Calculated properties

- gas-phase dissociation AsH(NEtMe)2⁺ → As(NEtMe)2 + H⁺: ωB97M-V//ωB97X-D3(BJ) (remark: not checked against measurements) ΔE of dissociation at 0 K 9.07 eV
- fluorinated monoclinic ZrO2(-111), with 18.0 F per nm², band of the Zr-F stretch of F bonded to two Zr (mixed with the antisymmetric Zr-F stretch of F bonded to three Zr; the higher in wavenumber of 2 such; 8 modes per cell), cell covering 1.3 square nanometres: rev-vdW-DF2 (remark: such values missed their lab check in r2SCAN+rVV10; less sure, as it couples to atoms that were held) intensity-weighted mean harmonic frequency 523 1/cm
- Ni_n cluster (n = 3) adsorbed on a 1T-phase PtSe2 monolayer: r2SCAN+rVV10 (remark: this method missed its lab check; reactions weren't searched for, so a lower one may exist) energy of the surface-bond-breaking configuration relative to the lowest-energy intact configuration -2.65 eV
- grain-boundary Cr in fcc Rh, S11 (113)[1-10] symmetric tilt boundary, Rh substitutional site, 1.3 Å off the boundary plane, 1 solute/0.84 nm²: r2SCAN meta-GGA (remark: this method missed its lab check) E_seg vs. substitutional solute in bulk Rh (E_seg < 0: segregation favored) -0.02 eV
- rhombohedral LaAlO3 (space group R-3c), Cr on Al's site, net spin 1 μB at charge +2 and 2 μB at charge +1: HISS (remark: a lower electronic state was found; such values missed their lab check) vertical emission energy for radiative capture of an electron by the defect in charge state +2 4.75 eV, vertical photoionization energy for hole emission from charge state +2 1.41 eV
- clean GaAs(110) surface, C atom (bonded to H, 2 C and Mg; one of 7 alike) of intact adsorbed MgCp2, at a coverage of 0.74/nm²: HSE06 ΔSCF on r2SCAN+rVV10 geometries (remark: its lab check passed, but had no case like this; partly dissociated, with a bond stretched by over 18%) binding energy E_b of the carbon 1s level with respect to the vacuum level of the surface without adsorbates (calibrated to one measured line) 289.02 eV
- α-quartz SiO2(0001), 9.7 geminal silanols/nm², after OH → F exchange of 9.7 per nm², one impact of a neutral 25 eV Ar atom, normal incidence at 0 K, aimed 0.1 Å off the highest Si, the path missing an F 1.3 Å above the top by 0.91 Å and a top-level Si by 0.10 Å, z measured downward from the host's highest atom, negative above it: r2SCAN molecular dynamics (remark: one trajectory, not a mean) depth of the incident particle at 1.2 fs -4.43 angstrom, depth of the incident particle at 7.1 fs -3.78 angstrom, depth of the incident particle at 13 fs -3.14 angstrom, depth of the incident particle at 20.4 fs -2.42 angstrom, depth of the incident particle at 29.8 fs -1.78 angstrom, depth of the incident particle at 44.2 fs -1.34 angstrom
- intermediate minimum on the potential energy surface for the gas-phase ligand exchange WH(O)F3 + BH3 → WH2(O)F2 + BH2F, singlet spin state, old bonds retained alongside the new: PBE0-D3(BJ)//ωB97X-D3(BJ) (ωB97X-V for some structures) (remark: not checked against measurements) H(298 K) − ΣH(free reactants, 298 K) -63.2 kJ/mol
- amorphous In-Ga-Zn-O (In:Ga:Zn = 1:2:1), O atom (neighbours Ga at 1.95 Å (which has 4 O), Zn at 2.07 Å (3 O), Zn at 2.09 Å (5 O), In at 2.11 Å (4 O); 2.42 Å from the defect) at an O vacancy (charge 0; the missing O was bonded to 1 In, 1 Ga and 1 Zn; nearest metals Ga at 1.6 Å, Zn at 1.8 Å, In at 2.5 Å, Zn at 3.2 Å and Ga at 3.3 Å): LAK on r2SCAN geometries (remark: such values missed their lab check; a learned potential made the glass) oxygen-17 quadrupolar coupling C_Q 1.66 MHz, EFG asymmetry parameter η 0.41
- Ta diffusion along the Σ5 (210)[001] symmetric tilt grain boundary in fcc Ir: r2SCAN meta-GGA (remark: this method missed its lab check) Q = E_f + E_m along [001] (E_f = 0 if no defect must form) 3.03 eV, Q = E_f + E_m along [1-20] (E_f = 0 if no defect must form) 3.08 eV, minimum activation energy over directions, referenced to bulk diffusion -1.34 eV, Q_gb − Q_v + E_seg (minimum over directions, E_seg < 0 for segregation) -1.52 eV
- a single Pd adatom on Zn(0001): RPBE (remark: the same calculation in r2SCAN+rVV10 missed its lab check on metal adatoms) adatom adsorption energy E_ads (gas-phase atom as zero, negative if bound) -2.524 eV
- wurtzite gallium mononitride (space group P63mc, hexagonal), (Al_Ga + Ge_Ga) complex, charge +1, atom: Al with 4 N at 1.88 to 1.94 Å, part of the defect: PBEsol ΔSCF on r2SCAN geometries (remark: such values missed their lab check, which had only other elements) Al 2p core-level binding energy shift relative to substitutional Al on the Ga site in charge state 0 0.49 eV
- α-Al2O3 (space group R-3c), Hf on Al's site next to Si on Al's site, charge +1, spin 1/2, about C3 symmetry, nucleus: O with 2 Al at 1.80 to 1.81 Å and 1 Hf at 2.04 Å, 2.39 Å from the atom with the most spin, mean of 3 alike: HSE06 hybrid DFT (remark: this charge is never the stable one) spin-up minus spin-down p occupation in the atom's PAW sphere 0.079 electrons
- non-polar orthorhombic (Pbcn) Hf0.75Zr0.25O2 with Sc on 6.25% of the cation sites and compensating vacancies on 1.56% of the O sites, stress-free, one quasi-random Hf23Zr7Sc2O63 cell: r2SCAN meta-GGA (remark: not checked against measurements) theoretical band gap (counting any defect levels) 4.20 eV
- zinc-blende SiC (3C, F-43m) with 3.7% In substitution on the C sublattice (1.8×10²¹ dopants/cm³), periodically doped with neutral impurities, r2SCAN cell parameters from before doping, excluding SOC: TASK on r2SCAN geometries (remark: the same calculation in HSE06 missed its lab check) theoretical E_g(doped) − E_g(undoped), taken between host-like band edges 0.246 eV
- amorphous InGaZnO4 (cooled at 270 K/ps), Ga atom (bonded to 5 O; 3.80 Å from the defect) at an O vacancy with one H 4.0 Å away (charge +1; as H on metal; the missing O was bonded to 1 In and 2 Zn; the metals nearest to the vacant site are Zn at 1.8 Å, In at 2.2 Å, Zn at 2.3 Å, In at 2.8 Å and Ga at 3.1 Å): r2SCAN meta-GGA (remark: such values missed their lab check; a learned potential made the glass; includes a lasting rearrangement of the glass) ⁷¹Ga quadrupolar coupling constant C_Q 13.7 MHz, EFG asymmetry parameter η 0.74